First-principles data

Crystal	Symmetry	System	Theory	Remark	Result
magnesium potassium tin sulfide MgK<sub>2</sub>SnS<sub>4</sub>	#111	-	DFT-PBEsol	doubtful	hole effective mass (harmonic mean over directions) 1.767 m_e
calcium titanium tin oxide Ca<sub>2</sub>Ti<sub>2</sub>SnO<sub>8</sub>	#12	+3% uniaxial strain along [001], other dimensions held	DFT-r2SCAN	doubtful	hole effective mass (harmonic mean over directions) 2.633 m_e
Pb3ZnS2Te2	P3m1	-	AK13	-	hole effective mass (harmonic mean over directions) 0.870 m_e
Mg<sub>3</sub>TeSe<sub>2</sub>	#71	-2% biaxial strain in the (010) plane	OFR2	-	hole effective mass (harmonic mean over directions) 0.450 m_e; E<sub>strain</sub> 8.112 meV atom⁻¹; mean biaxial stress (tension positive) -3.122 GPa
Hf4ZrS6Se4	P3m1	at 2 GPa	rev-vdW-DF2	-	hole effective mass (harmonic mean over directions) 0.301 m_e
aluminum nitride AlN	#160	-	DFT-PBEsol	-	hole effective mass (harmonic mean over directions) 0.734 m_e
lithium lutetium fluoride LiLuF<sub>4</sub>	#13	-	DFT-PBEsol	doubtful	hole effective mass (harmonic mean over directions) 5.316 m_e
K3Rb3H4F2	C2	-	r2SCAN+D3(BJ)-ATM+SOC	-	hole effective mass (harmonic mean over directions) 1.506 m_e
Ti2RuNiBi2	I-42d	-	r2SCAN+SOC	-	hole effective mass (harmonic mean over directions) 0.704 m_e
cesium scandium iodide Cs<sub>2</sub>ScI<sub>5</sub>	#123	+1.5% uniaxial strain along [001], other dimensions held	LAK	doubtful	hole effective mass (harmonic mean over directions) 0.902 m_e
lithium silver fluoride Li<sub>2</sub>AgF<sub>3</sub>	#164	at 3 GPa	DFT-r2SCAN	doubtful: two programs disagree under PBEsol	hole effective mass (harmonic mean over directions) 2.834 m_e
double perovskite InNaCs<sub>2</sub>Cl<sub>6</sub>	-	-	PBEsol+U+D3(BJ)	doubtful	hole effective mass (harmonic mean over directions) 1.460 m_e
Al<sub>3</sub>PAs<sub>2</sub>	#119	-	WC	-	hole effective mass (harmonic mean over directions) 0.263 m_e
ZnHF	Pmn21	-	TASK	-	hole effective mass (harmonic mean over directions) 0.621 m_e; median optical transition energy 8.461 eV
cadmium iodide CdI<sub>2</sub>	-	2D slab	DFT-PBEsol	-	hole effective mass (harmonic mean over directions) 0.697 m_e
magnesium lithium tin sulfide MgLi<sub>2</sub>SnS<sub>4</sub>	#121	-	DFT-HSE06	doubtful	hole effective mass (harmonic mean over directions) 0.766 m_e
lead cadmium sulfide Pb<sub>3</sub>CdS<sub>4</sub>	#74	-	vdW-DF-C09	-	hole effective mass (harmonic mean over directions) 0.247 m_e
strontium nickel oxide Sr<sub>3</sub>NiO<sub>4</sub>	#221	on the lattice of Sr3PbO4	r2SCAN+rVV10	-	hole effective mass (harmonic mean over directions) 0.947 m_e; highest spin magnetic moment among all atomic sites 1.641 μB
CH4N2S	P-421m	-	rMGGAC	doubtful	hole effective mass (harmonic mean over directions) 2.422 m_e
rhombohedral MoLu<sub>6</sub>O<sub>12</sub>	#148	-3% uniaxial strain along [0001], other dimensions held	DFT-PBEsol	-	hole effective mass (harmonic mean over directions) 1.997 m_e; E<sub>strain</sub> 11.37 meV atom⁻¹; uniaxial stress σ (positive in tension) -9.365 GPa
potassium lithium hafnium sulfide K<sub>2</sub>Li<sub>2</sub>HfS<sub>4</sub>	#12	+2.25% shear strain between [010] and [001]	DFT-r2SCAN	doubtful	hole effective mass (harmonic mean over directions) 0.771 m_e
C4H10Se	P1	on the lattice of C4H10S	r2SCAN+D3(BJ)	doubtful: a control may not isolate what it is meant to, or may not be quite as described	hole effective mass (harmonic mean over directions) 2.976 m_e
HfBaAs<sub>2</sub>O<sub>8</sub>	#164	-	DFT-r2SCAN	-	hole effective mass (harmonic mean over directions) 1.977 m_e; Voigt–Reuss–Hill shear modulus 39.53 GPa; Young's modulus (Voigt–Reuss–Hill average) 99.16 GPa; elastic stiffness c11 158.9 GPa; elastic stiffness c12 78.90 GPa
scandium indium gallium nitride Sc<sub>2</sub>In<sub>2</sub>GaN<sub>5</sub>	#166	-	DFT-r2SCAN	doubtful	hole effective mass (harmonic mean over directions) 0.669 m_e
SnCa<sub>2</sub>Sr<sub>4</sub>GeSe<sub>8</sub>	#12	+1.2% shear strain between [001] and [010]	DFT-r2SCAN	doubtful	hole effective mass (harmonic mean over directions) 0.780 m_e
Cd2SnSe3S	Cm	+1.2% uniaxial strain along [001]	DFT-r2SCAN	-	hole effective mass (harmonic mean over directions) 0.446 m_e; E<sub>strain</sub> 0.425 meV atom⁻¹; uniaxial stress σ (positive in tension) 0.451 GPa
Si<sub>3</sub>C<sub>4</sub>	#12	+3% shear strain between [100] and [010]	DFT-r2SCAN	-	hole effective mass (harmonic mean over directions) 0.429 m_e; E<sub>strain</sub> 5.738 meV atom⁻¹; shear stress σ<sub>s</sub> 6.137 GPa
C<sub>8</sub>H<sub>10</sub>INO	#2	-	r2SCAN+D3(BJ)	doubtful	hole effective mass (harmonic mean over directions) 4.531 m_e
CaHF	#59	-	TASK	-	hole effective mass (harmonic mean over directions) 0.924 m_e; median optical transition energy 11.98 eV
Al<sub>4</sub>Ga<sub>2</sub>P<sub>3</sub>Sb<sub>3</sub>	#115	-1.2% biaxial strain in the (001) plane	TASK	-	hole effective mass (harmonic mean over directions) 0.244 m_e
1T-Sc<sub>2</sub>CCl<sub>2</sub>	#164	-	TASK	doubtful	hole effective mass (harmonic mean over directions) 1.117 m_e
Ca<sub>2</sub>TeF<sub>2</sub>	#164	-1.5% biaxial strain in the (11-20) plane	DFT (LDA)	doubtful	hole effective mass (harmonic mean over directions) 0.549 m_e